Relaxed structures from a DFT study of interstitial B near the interface of SiO2 on Si3N4

They can include metastable forms and reference structures, such as a clean host or a free molecule. Learned potentials proposed many of the starting structures, and made any amorphous part.

A periodic cell (BH11N81O75Si97, net moment 1 μB), relaxed in HSE06:
265
Lattice="11.3 0 0 0 11.3 0 0.0291 0.0511 25.4063" pbc="T T T"
O 6.281 10.137 0.147
Si 6.875 8.629 0.246
O 8.954 5.994 0.339
N 1.736 6.401 0.314
Si 3.23 9.677 0.301
O 10.429 10.673 0.294
N 10.718 7.903 0.445
O 0.924 3.582 0.73
O 5.093 5.869 0.798
N 4.19 8.307 0.822
N 1.676 9.232 0.843
Si 9.631 2.676 0.907
Si 1.49 2.059 0.987
B 10.984 4.036 1.14
Si 6.265 4.74 1.085
N 3.768 11.092 1.1
Si 3.603 3.837 1.336
Si 5.499 10.89 1.307
N 8.054 3.178 1.361
Si 9.944 6.688 1.397
N 6.246 1.012 1.668
O 2.902 2.403 1.687
N 5.186 3.529 1.778
N 6.637 7.978 1.835
Si 10.609 11.294 1.806
N 9.282 1.062 1.902
N 11.115 5.384 1.937
Si 1.537 6.09 1.942
N 0.654 1.094 2.104
Si 7.737 1.622 2.1
N 2.745 4.942 2.329
Si 5.028 8.391 2.373
N 7.121 5.327 2.496
Si 1.256 9.2 2.524
Si 5.503 2.133 2.776
N 10.988 9.909 2.777
N 5.19 10.022 2.818
Si 7.937 3.901 2.941
N 9.159 7.148 2.909
H 10.23 9.253 2.929
Si 3.747 10.986 2.897
Si 7.391 6.958 2.977
N 1.375 7.511 3.025
H 3.7 6.772 3.448
N 7.033 2.505 3.519
Si 10.934 4.563 3.515
N 2.342 10.168 3.486
N 4.312 1.213 3.68
N 4.395 7.464 3.687
Si 0.704 1.726 3.788
N 0.891 3.446 3.76
N 9.442 3.825 3.806
Si 2.397 4.241 3.844
H 9.711 1.765 4
N 10.484 1.288 4.435
Si 9.644 6.721 4.538
N 11.144 5.977 4.61
N 6.826 7.418 4.6
N 2.42 5.671 4.716
Si 1.329 6.904 4.699
N 1.938 1.138 4.867
N 3.432 3.517 4.993
Si 3.506 1.847 5.107
N 8.421 5.569 5.124
Si 1.863 10.713 5.075
H 7.439 2.439 5.226
Si 5.239 7.21 5.162
Si 9.008 4.034 5.515
N 0.307 10.402 5.67
Si 10.282 0.316 5.767
Si 7.78 6.87 5.936
N 9.275 7.779 5.854
N 8.062 2.713 6.003
Si 3.305 4.987 5.955
N 4.865 5.663 6.014
N 1.833 7.689 6.19
N 3.05 10.142 6.216
N 8.914 10.69 6.265
H 10.796 5.074 6.436
H 5.532 10.673 6.418
N 5.041 8.277 6.548
N 4.146 1.53 6.691
N 10.135 4.361 6.712
Si 3.331 8.522 6.779
Si 9.29 9.095 6.89
Si 4.256 11.127 6.963
N 10.726 0.856 7.306
N 2.267 5.165 7.359
Si 5.781 5.273 7.432
N 6.987 6.562 7.4
Si 0.343 10.641 7.374
Si 7.453 2.491 7.578
N 6.046 3.545 7.663
Si 1.812 6.788 7.727
N 7.678 9.166 7.719
Si 7.966 10.901 7.736
Si 6.307 8.143 7.845
N 6.779 0.87 7.917
N 10.747 9.289 7.95
N 1.62 0.208 8.136
Si 4.659 2.543 8.086
N 0.571 3.161 8.28
Si 10.238 3.801 8.284
N 3.144 7.692 8.307
Si 0.521 1.495 8.408
N 8.917 2.717 8.531
Si 1.947 4.067 8.628
N 4.198 10.835 8.69
N 4.883 5.55 8.84
N 3.253 3.09 8.881
N 0.568 6.945 8.929
Si 5.645 0.363 9.228
N 8.862 11.16 9.178
Si 0.231 8.602 9.294
Si 4.279 7.024 9.428
Si 2.58 10.967 9.427
N 5.598 8.154 9.453
Si 9.401 1.45 9.585
N 10.212 4.861 9.627
H 5.25 4.992 9.602
N 5.075 1.849 9.702
N 1.683 9.544 9.858
N 11.08 1.255 9.966
N 1.709 4.841 10.158
H 9.397 4.785 10.216
Si 0.246 5.746 10.209
N 6.455 10.646 10.289
Si 3.551 2.295 10.412
N 2.397 0.992 10.662
Si 8.04 11.175 10.67
Si 5.86 9.138 10.837
N 10.902 8.676 10.886
N 8.433 1.568 10.979
N 3.859 6.498 11.024
H 8.799 7.033 11.046
Si 2.928 5.025 11.344
Si 0.646 0.85 11.367
Si 1.171 9.206 11.458
N 3.666 3.477 11.703
N 11.173 6.255 11.845
Si 9.973 7.536 11.77
O 7.045 8.739 11.909
N 4.47 9.171 11.908
N 8.704 10.747 12.219
Si 3.765 7.637 12.311
N 0.95 10.669 12.268
N 2.039 8.015 12.394
Si 9.082 1.157 12.485
N 10.786 1.583 12.589
O 2.238 5.42 12.774
O 5.603 4.741 12.927
Si 1.159 6.618 12.935
Si 7.439 9.93 12.99
N 6.093 11.058 13.022
Si 4.529 3.533 13.245
N 9.614 8.167 13.317
Si 4.617 10.24 13.308
H 10.181 8.983 13.517
O 3.27 11.121 13.507
O 5.416 2.241 13.573
O 8.045 1.63 13.665
N 4.662 7.055 13.744
Si 1.711 10.741 13.788
Si 6.512 1.142 13.943
Si 6.013 5.964 13.906
O 7.46 6.753 13.885
Si 0.118 1.874 14.128
O 1.184 3.076 14.191
O 0.848 6.886 14.513
Si 8.416 7.941 14.517
O 0.933 0.562 14.612
O 3.599 3.727 14.602
N 7.573 9.44 14.639
O 1.531 9.424 14.672
N 4.856 9.548 14.89
O 10.255 2.141 15.194
Si 4.529 7.92 15.236
O 6.203 5.163 15.313
Si 2.247 3.284 15.411
O 6.396 0.531 15.456
Si 1.545 8.023 15.457
Si 6.295 10.193 15.62
O 3.063 7.628 15.825
O 9.123 7.764 15.955
O 2.431 1.871 16.238
O 5.649 7.403 16.315
O 1.536 4.363 16.442
Si 6.345 5.973 16.701
Si 10.255 1.982 16.794
O 10.521 5.805 16.833
O 0.837 8.245 16.88
O 8.774 1.532 17.175
Si 9.312 6.795 17.232
O 6.184 9.968 17.231
O 0.107 0.971 17.274
O 7.838 6.1 17.319
Si 1.712 0.897 17.375
Si 0.222 4.665 17.39
O 10.581 3.372 17.506
O 1.98 10.575 17.491
O 5.49 5.137 17.741
Si 1.235 9.25 18.103
O 4.712 2.803 18.359
Si 7.998 1.793 18.556
O 7.302 3.255 18.578
Si 5.861 10.777 18.604
O 4.407 0.17 18.723
O 6.864 0.704 18.714
O 2.296 1.575 18.726
Si 5.83 3.917 18.727
O 9.663 7.517 18.652
O 11.111 9.69 18.742
O 0.612 5.07 18.887
Si 3.864 1.647 19.114
O 2.117 8.392 19.187
Si 9.988 8.843 19.548
O 9.068 1.518 19.726
O 8.574 9.579 19.78
O 6.05 9.851 19.924
O 5.779 4.631 20.167
O 3.857 6.545 20.202
Si 0.786 4.941 20.485
Si 2.527 7.453 20.465
O 3.982 2.1 20.655
O 1.907 3.798 20.686
O 1.337 6.421 20.903
Si 7.38 9.86 20.854
Si 4.864 5.603 21.077
O 10.61 8.734 21.054
Si 8.997 0.993 21.255
O 10.72 4.494 21.283
Si 3.178 3.221 21.498
O 7.687 11.337 21.496
O 10.261 0.049 21.603
O 2.895 8.43 21.713
O 4.041 4.516 21.958
O 5.797 6.543 21.977
O 7.252 8.739 22.013
O 9.012 2.395 22.065
Si 10.855 9.946 22.135
O 1.135 10.234 22.365
Si 10.097 3.539 22.477
O 2.69 2.399 22.772
Si 6.811 7.422 22.865
Si 2.2 9.173 22.957
O 11.313 2.67 23.069
O 8.113 6.527 23.232
O 10.151 9.456 23.502
O 9.369 4.392 23.645
Si 1.47 2.872 23.696
O 1.577 4.562 23.657
O 1.278 8.108 23.773
O 3.699 6.519 24.048
O 3.237 9.778 24.059
Si 8.353 5.404 24.383
N 6.133 7.776 24.401
Si 2.579 5.44 24.576
O 1.605 1.7 24.848
H 9.847 2.089 24.998
O 6.967 4.779 24.965
Si 9.957 9.317 25.092
O 3.444 4.212 25.191
Si 4.754 7.108 25.159
Si 1.069 7.954 25.358
O 8.446 8.918 25.371

A periodic cell (BH11N81O75Si97, charge -1), relaxed in HSE06:
265
Lattice="11.3 0 0 0 11.3 0 0.0291 0.0511 25.4063" pbc="T T T"
O 6.277 10.233 0.215
O 9.045 6.07 0.275
N 1.722 6.491 0.349
Si 6.895 8.733 0.285
Si 3.271 9.72 0.344
O 10.489 10.816 0.27
Si 9.107 2.509 0.384
O 10.268 3.661 0.485
N 10.735 8.001 0.451
O 5.196 5.779 0.773
N 1.683 9.334 0.846
N 4.2 8.31 0.863
N 7.697 3.166 1.008
Si 6.482 4.557 1.03
N 3.797 11.144 1.144
Si 1.257 2.523 1.196
B 0.002 4.105 1.191
Si 3.625 3.965 1.396
Si 9.969 6.759 1.397
Si 5.521 10.945 1.422
N 9.187 1.259 1.68
Si 10.571 0.193 1.773
O 2.768 2.609 1.764
N 5.171 3.541 1.811
N 6.268 1.013 1.918
N 6.649 8.057 1.854
N 11.165 5.41 1.959
Si 1.577 6.218 1.995
Si 7.675 1.887 2.141
N 0.562 1.302 2.159
N 2.731 5.047 2.384
Si 5.027 8.422 2.417
N 7.189 5.374 2.461
Si 1.205 9.302 2.515
N 10.929 10.057 2.684
Si 5.446 2.192 2.864
Si 7.467 7.019 2.928
N 9.209 7.226 2.893
N 5.148 10.046 2.895
Si 3.712 11.037 2.937
N 1.4 7.611 2.995
N 2.29 10.252 3.511
N 6.991 2.685 3.576
Si 7.673 4.286 3.645
H 3.646 6.873 3.551
N 4.238 1.277 3.731
Si 10.83 4.704 3.663
N 4.418 7.499 3.731
H 10.642 10 3.652
Si 0.634 1.805 3.848
N 0.787 3.537 3.827
N 9.387 3.859 3.888
Si 2.297 4.355 3.89
H 9.674 1.886 4.058
N 10.393 1.271 4.413
Si 10.187 7.572 4.426
N 6.896 7.29 4.563
N 11.039 6.044 4.657
Si 1.176 7.091 4.739
N 2.303 5.798 4.757
N 1.869 1.216 4.926
N 3.339 3.606 5.019
Si 3.43 1.935 5.135
Si 1.84 10.78 5.109
Si 5.295 7.206 5.169
H 7.62 2.098 5.314
N 7.689 4.928 5.286
Si 8.965 3.834 5.624
N 0.27 10.49 5.673
Si 10.185 0.36 5.805
Si 7.82 6.557 5.815
N 9.204 7.59 5.902
Si 3.241 5.096 5.954
N 4.827 5.696 6.019
N 8.266 2.319 6.083
N 3.059 10.177 6.213
N 1.879 7.751 6.271
N 8.906 10.599 6.285
H 10.554 5.248 6.406
H 5.538 10.718 6.391
N 5.1 8.298 6.547
N 4.125 1.569 6.69
N 9.957 4.515 6.785
Si 3.377 8.549 6.798
Si 9.239 8.972 6.901
Si 4.263 11.164 6.938
N 7.02 6.513 7.342
N 10.65 0.867 7.351
N 2.269 5.212 7.401
Si 5.826 5.234 7.362
Si 0.282 10.648 7.374
Si 7.469 2.401 7.604
N 6.087 3.491 7.598
Si 1.857 6.839 7.768
Si 6.367 8.078 7.821
N 7.715 9.119 7.805
Si 7.991 10.839 7.775
N 10.731 9.259 7.941
N 6.786 0.806 7.954
N 1.574 0.227 8.125
Si 4.659 2.558 8.07
N 0.532 3.205 8.236
Si 10.199 3.867 8.32
N 3.214 7.709 8.349
Si 0.489 1.529 8.393
N 8.903 2.753 8.585
Si 1.935 4.084 8.622
N 4.187 10.85 8.674
N 4.947 5.505 8.811
N 3.243 3.097 8.874
N 0.606 6.964 8.974
Si 5.636 0.349 9.237
N 8.883 11.164 9.211
Si 0.227 8.613 9.297
Si 4.349 6.982 9.415
Si 2.567 10.987 9.394
N 5.671 8.103 9.458
Si 9.408 1.464 9.601
H 5.351 4.967 9.568
N 5.079 1.855 9.688
N 10.215 4.9 9.678
N 1.674 9.57 9.848
N 11.091 1.304 9.976
N 1.707 4.822 10.181
Si 0.27 5.766 10.236
H 9.421 4.804 10.292
N 6.454 10.645 10.312
Si 3.558 2.304 10.397
N 2.404 1.001 10.653
Si 8.041 11.182 10.685
Si 5.899 9.11 10.822
N 10.913 8.689 10.902
N 8.439 1.573 11.003
N 3.897 6.475 11.018
H 8.816 7.037 11.088
Si 2.947 5.023 11.341
Si 0.668 0.863 11.356
Si 1.19 9.218 11.45
N 3.694 3.48 11.701
Si 9.996 7.55 11.794
N 11.196 6.271 11.876
O 7.074 8.734 11.923
N 4.505 9.157 11.898
N 8.722 10.748 12.232
Si 3.795 7.626 12.294
N 0.968 10.681 12.269
N 2.072 8.025 12.385
Si 9.104 1.155 12.497
N 10.805 1.585 12.594
O 2.271 5.436 12.78
O 5.659 4.744 12.933
Si 1.193 6.636 12.943
Si 7.457 9.931 12.995
N 6.114 11.06 13.028
Si 4.572 3.542 13.225
N 9.638 8.184 13.345
Si 4.638 10.237 13.285
H 10.202 9.004 13.537
O 3.298 11.134 13.486
O 5.452 2.247 13.559
O 8.078 1.621 13.693
N 4.69 7.051 13.745
Si 1.74 10.76 13.779
Si 6.536 1.144 13.943
Si 6.045 5.968 13.919
O 7.493 6.762 13.921
Si 0.162 1.895 14.114
O 1.254 3.076 14.137
O 0.884 6.914 14.523
Si 8.438 7.965 14.54
O 0.965 0.579 14.616
O 3.654 3.746 14.592
O 1.578 9.447 14.674
N 7.582 9.455 14.652
N 4.863 9.552 14.876
O 10.328 2.234 15.191
Si 4.554 7.924 15.228
O 6.227 5.172 15.335
Si 2.288 3.316 15.374
O 6.396 0.546 15.459
Si 1.582 8.05 15.463
Si 6.288 10.208 15.614
O 3.094 7.634 15.836
O 9.143 7.814 15.985
O 2.45 1.925 16.244
O 5.68 7.422 16.313
O 1.565 4.419 16.369
Si 6.377 5.997 16.713
Si 10.298 2.066 16.788
O 10.553 5.86 16.847
O 0.879 8.293 16.889
O 8.791 1.667 17.124
O 6.139 9.997 17.227
O 0.12 1.022 17.274
O 7.871 6.13 17.332
Si 9.34 6.842 17.257
Si 1.727 0.958 17.382
Si 0.29 4.73 17.36
O 10.659 3.435 17.527
O 2.001 10.638 17.499
O 5.524 5.177 17.77
Si 1.266 9.306 18.109
Si 8.023 1.846 18.522
O 4.718 2.881 18.471
O 6.888 0.752 18.624
O 7.322 3.302 18.632
Si 5.86 10.843 18.586
O 2.297 1.644 18.738
O 9.69 7.563 18.68
O 11.137 9.73 18.749
O 4.417 0.252 18.758
Si 5.858 3.984 18.791
O 0.773 5.149 18.824
Si 3.851 1.712 19.18
O 2.173 8.474 19.191
O 9.121 1.508 19.648
Si 10.013 8.898 19.574
O 8.592 9.627 19.797
O 6.069 9.935 19.91
O 5.828 4.724 20.216
O 3.894 6.62 20.242
Si 0.833 5.041 20.434
Si 2.569 7.543 20.481
O 3.92 2.123 20.739
O 1.918 3.885 20.739
O 1.361 6.517 20.878
Si 7.389 9.952 20.851
O 10.705 4.627 21.123
Si 4.899 5.684 21.13
O 10.638 8.822 21.079
Si 9.033 1.07 21.205
O 7.704 0.143 21.453
O 10.281 0.134 21.622
Si 3.171 3.293 21.572
O 2.92 8.521 21.728
O 9.015 2.522 21.923
O 4.07 4.578 21.986
O 5.826 6.63 22.024
O 7.206 8.881 22.036
Si 10.88 10.03 22.171
Si 10.083 3.686 22.327
O 1.163 10.315 22.397
O 2.659 2.548 22.891
O 11.316 2.836 22.902
Si 6.824 7.551 22.901
Si 2.234 9.25 22.993
O 8.197 6.744 23.189
O 9.373 4.555 23.48
O 10.173 9.55 23.532
Si 1.382 3.101 23.691
O 1.498 4.767 23.697
O 1.314 8.172 23.785
O 3.749 6.581 24.096
O 3.274 9.843 24.092
Si 8.406 5.573 24.298
N 6.167 7.861 24.445
H 9.217 1.947 24.468
Si 2.579 5.574 24.616
O 7.021 4.958 24.824
O 1.293 2.212 25.022
Si 9.983 9.435 25.137
Si 4.843 7.088 25.236
O 3.314 4.286 25.252
Si 1.079 8.049 25.377
O 8.461 9.065 25.4

A periodic cell (BH11N81O75Si97, charge -2, net moment 1 μB), relaxed in HSE06:
265
Lattice="11.3 0 0 0 11.3 0 0.0291 0.0511 25.4063" pbc="T T T"
O 6.29 10.232 0.209
O 9.053 6.074 0.273
N 1.737 6.494 0.346
Si 6.904 8.731 0.286
Si 3.282 9.722 0.34
O 10.497 10.814 0.272
Si 9.123 2.511 0.385
N 10.747 7.999 0.45
O 10.282 3.665 0.483
O 5.202 5.781 0.775
N 1.693 9.339 0.839
N 4.21 8.313 0.861
N 7.712 3.167 1.002
Si 6.494 4.558 1.034
N 3.813 11.147 1.134
Si 1.267 2.525 1.197
B 0.017 4.108 1.191
Si 3.638 3.965 1.388
Si 9.982 6.758 1.399
Si 5.535 10.948 1.416
N 9.201 1.26 1.679
O 2.784 2.605 1.747
Si 10.585 0.194 1.778
N 5.184 3.54 1.802
N 6.285 1.016 1.908
N 6.66 8.056 1.853
N 11.181 5.413 1.954
Si 1.592 6.22 1.994
Si 7.69 1.891 2.14
N 0.574 1.304 2.159
N 2.743 5.043 2.373
Si 5.04 8.425 2.419
N 7.204 5.373 2.459
Si 1.22 9.306 2.513
N 10.941 10.057 2.685
Si 5.462 2.193 2.859
Si 7.482 7.019 2.929
N 9.223 7.227 2.89
N 5.161 10.051 2.886
Si 3.724 11.043 2.93
N 1.421 7.615 2.988
N 2.303 10.261 3.498
N 7.006 2.689 3.569
Si 7.694 4.288 3.647
H 3.658 6.886 3.567
N 4.253 1.281 3.716
Si 10.849 4.705 3.664
N 4.439 7.503 3.734
H 10.679 10.023 3.662
N 0.808 3.539 3.819
Si 0.652 1.805 3.854
N 9.407 3.858 3.881
Si 2.316 4.358 3.887
H 9.695 1.886 4.075
N 10.415 1.268 4.42
Si 10.208 7.577 4.427
N 11.063 6.048 4.649
N 6.916 7.292 4.559
N 2.33 5.804 4.745
Si 1.2 7.095 4.739
N 1.894 1.219 4.915
N 3.363 3.611 5.007
Si 3.453 1.939 5.131
Si 1.863 10.783 5.109
Si 5.317 7.211 5.176
H 7.648 2.089 5.329
N 7.719 4.934 5.28
Si 8.99 3.834 5.626
N 0.295 10.492 5.667
Si 10.213 0.366 5.827
Si 7.843 6.563 5.816
N 9.227 7.591 5.898
Si 3.264 5.101 5.951
N 4.852 5.696 6.013
N 8.303 2.319 6.084
N 3.096 10.176 6.182
N 1.902 7.755 6.261
N 8.94 10.595 6.293
H 5.587 10.745 6.271
H 10.572 5.25 6.429
N 5.128 8.305 6.546
N 4.167 1.569 6.664
N 9.984 4.502 6.786
Si 3.402 8.555 6.797
Si 9.274 8.969 6.909
Si 4.328 11.156 6.884
N 7.041 6.518 7.336
N 10.683 0.857 7.371
N 2.284 5.21 7.385
Si 5.855 5.23 7.36
Si 0.312 10.644 7.376
Si 7.514 2.389 7.618
N 6.132 3.491 7.578
Si 1.873 6.836 7.761
Si 6.392 8.083 7.83
N 7.749 9.114 7.814
Si 8.045 10.837 7.799
N 6.832 0.789 7.932
N 10.763 9.248 7.929
Si 4.699 2.56 8.05
N 1.604 0.209 8.116
N 0.572 3.183 8.211
Si 10.239 3.835 8.319
N 3.237 7.699 8.333
Si 0.519 1.506 8.447
N 8.943 2.727 8.598
Si 1.962 4.072 8.607
N 4.254 10.806 8.597
N 4.973 5.503 8.803
N 3.292 3.114 8.854
N 0.617 6.961 8.955
Si 5.665 0.333 9.2
N 8.92 11.157 9.242
Si 0.262 8.616 9.297
Si 4.364 6.974 9.41
Si 2.629 10.962 9.365
N 5.682 8.098 9.458
N 5.138 1.854 9.637
H 5.346 4.944 9.561
Si 9.452 1.461 9.668
N 10.229 4.895 9.656
N 1.711 9.548 9.835
N 11.135 1.342 10.031
N 1.718 4.825 10.153
Si 0.279 5.765 10.214
H 9.475 4.732 10.305
N 6.454 10.635 10.303
Si 3.612 2.266 10.364
N 2.566 0.922 10.565
Si 8.034 11.18 10.696
Si 5.878 9.113 10.824
N 10.921 8.71 10.887
N 8.394 1.568 11.008
N 3.895 6.471 11.005
H 8.82 7.065 11.043
Si 2.945 5.01 11.322
Si 1.185 9.283 11.447
Si 0.778 1.079 11.487
N 3.7 3.472 11.67
N 11.188 6.28 11.847
Si 9.996 7.569 11.763
O 7.028 8.721 11.94
N 4.472 9.158 11.889
Si 3.766 7.625 12.278
N 0.958 10.735 12.261
N 8.651 10.754 12.262
N 2.055 8.044 12.382
Si 8.998 1.171 12.544
N 10.617 1.609 12.681
O 2.261 5.446 12.753
Si 1.179 6.648 12.917
O 5.635 4.711 12.952
Si 7.392 9.931 13.003
N 6.046 11.049 13.041
Si 4.51 3.534 13.224
N 9.614 8.187 13.321
Si 4.573 10.23 13.289
H 10.144 9.035 13.496
O 3.26 11.139 13.536
O 5.328 2.215 13.604
O 7.945 1.643 13.718
N 4.668 7.035 13.734
Si 1.679 10.809 13.78
Si 6.02 5.952 13.914
O 7.471 6.742 13.913
Si 6.432 1.13 13.969
Si 0.083 1.932 14.112
O 1.165 3.134 14.177
O 0.845 6.92 14.498
Si 8.414 7.958 14.514
O 0.906 0.619 14.638
O 3.587 3.777 14.587
N 7.536 9.435 14.656
O 1.505 9.478 14.675
N 4.816 9.529 14.878
Si 4.507 7.904 15.213
O 10.304 2.295 15.257
O 6.204 5.172 15.341
Si 2.228 3.336 15.375
Si 1.533 8.069 15.431
O 6.317 0.518 15.485
Si 6.238 10.178 15.616
O 3.04 7.631 15.806
O 9.123 7.798 15.962
O 2.416 1.945 16.252
O 5.615 7.411 16.325
O 1.538 4.432 16.412
Si 6.337 6 16.715
Si 10.286 2.079 16.831
O 10.501 5.836 16.864
O 0.849 8.29 16.878
O 8.776 1.664 17.154
Si 9.303 6.844 17.247
O 6.111 9.97 17.239
O 0.095 1.016 17.311
O 7.826 6.154 17.347
Si 1.703 0.959 17.372
Si 0.259 4.732 17.389
O 1.986 10.637 17.49
O 10.656 3.425 17.623
O 5.499 5.166 17.776
Si 1.249 9.303 18.089
Si 8 1.836 18.539
O 4.704 2.867 18.471
O 6.87 0.736 18.638
Si 5.842 10.826 18.589
O 2.282 1.628 18.739
O 7.3 3.292 18.654
O 9.66 7.577 18.669
O 11.127 9.732 18.748
O 4.402 0.237 18.774
Si 5.838 3.975 18.792
O 0.746 5.202 18.842
Si 3.833 1.7 19.177
O 2.153 8.47 19.182
Si 9.999 8.904 19.565
O 9.095 1.503 19.672
O 8.585 9.642 19.802
O 6.056 9.927 19.922
O 5.808 4.718 20.218
O 3.886 6.628 20.24
Si 0.82 5.058 20.443
Si 2.559 7.551 20.476
O 3.903 2.126 20.735
O 1.901 3.893 20.735
O 1.362 6.526 20.906
Si 7.379 9.953 20.856
O 10.695 4.635 21.137
Si 4.886 5.687 21.128
O 10.625 8.823 21.074
Si 9.018 1.066 21.224
O 7.69 0.138 21.477
O 10.269 0.133 21.637
Si 3.156 3.298 21.563
O 2.921 8.535 21.718
O 9.009 2.519 21.942
O 4.051 4.585 21.984
O 5.822 6.627 22.023
O 7.206 8.874 22.037
Si 10.874 10.025 22.17
Si 10.079 3.685 22.335
O 1.158 10.313 22.394
O 2.653 2.551 22.885
O 11.316 2.837 22.904
Si 6.823 7.545 22.899
Si 2.236 9.254 22.988
O 8.197 6.737 23.184
O 9.375 4.553 23.49
O 10.178 9.543 23.535
Si 1.381 3.104 23.694
O 1.5 4.769 23.701
O 1.323 8.172 23.782
O 3.758 6.583 24.094
O 3.279 9.846 24.085
Si 8.41 5.574 24.303
N 6.174 7.859 24.445
H 9.238 1.947 24.47
Si 2.588 5.575 24.613
O 7.024 4.961 24.826
O 1.295 2.212 25.021
Si 9.993 9.432 25.141
O 3.328 4.286 25.242
Si 4.85 7.089 25.239
Si 1.091 8.051 25.376
O 8.471 9.061 25.401
